Simulation summary

With HSE06, we obtain for a vanadium substitutional on tungsten in D019 WIr3 (sublattice concentration 1/6) a density of electronic states g(E) within roughly 0.4 eV on either side of the Fermi level of 0.418 states/eV per atom.
Calculations on a neutral Se-on-Mo antisite (site 1 of 3) in NbMo3S2Se6 (Cm) (24-atom cell) with r²SCAN+D3(BJ) yield a density of electronic states g(E) within roughly 0.4 eV on either side of the Fermi level of 0.412 states/eV per atom.
With r²SCAN, we obtain for a gold substitutional on palladium (site 1 of 2) in Ni3Ti-type TiPd3 (dopant: Au, 8.33%) a density of electronic states g(E) within roughly 0.4 eV on either side of the Fermi level of 0.627 states/eV per atom.
Calculations on a chlorine substitutional on nitrogen (next to 3 Nb and 3 Ta) in TaNb2CN2 (P-6m2) (sublattice concentration 1/16) with PBEsol yield a density of electronic states g(E) within roughly 0.4 eV on either side of the Fermi level of 0.333 states/eV per atom.
With MS-PBEl, we obtain for a neutral vanadium vacancy defect in Zr2VCo3 (R-3m) (supercell size: 24 atoms) a density of electronic states g(E) within roughly 0.4 eV on either side of the Fermi level of 0.881 states/eV per atom.
Calculations on NbCrS5 (P2_1/m) with r²SCAN+rVV10 yield a density of electronic states g(E) within roughly 0.4 eV on either side of the Fermi level of 0.260 states/eV per atom, a spin polarization P close to the Fermi level of 54.01 % and a maximum atom-resolved spin moment of 2.696 μB.
Calculations on Ta3NbNi16Al4 (P-43m) with HSE06 yield a density of electronic states g(E) within roughly 0.4 eV on either side of the Fermi level of 0.567 states/eV per atom.
With MS-PBEl, we obtain for a lithium substitutional on platinum in L12 TiPt3 (sublattice concentration 1/24) a density of electronic states g(E) within roughly 0.4 eV on either side of the Fermi level of 0.666 states/eV per atom.
Calculations on a platinum substitutional on iridium (site 2 of 3) in La4Ir3Ga (Pmm2) (sublattice concentration 1/12) with PBEsol yield a density of electronic states g(E) within roughly 0.4 eV on either side of the Fermi level of 0.632 states/eV per atom.
With r²SCAN, we obtain for HfIrCoZn (F-43m) a density of electronic states g(E) within roughly 0.4 eV on either side of the Fermi level of 0.317 states/eV per atom.
Calculations on a neutral nickel vacancy defect in MgScPdNi (F-43m) (supercell size: 32 atoms) with LDA yield a density of electronic states g(E) within roughly 0.4 eV on either side of the Fermi level of 0.631 states/eV per atom.
With HISS, we obtain for a neutral Sn vacancy in Ag2CuSnSe4 (I-4) (32-atom cell) a density of electronic states g(E) within roughly 0.4 eV on either side of the Fermi level of 0.553 states/eV per atom.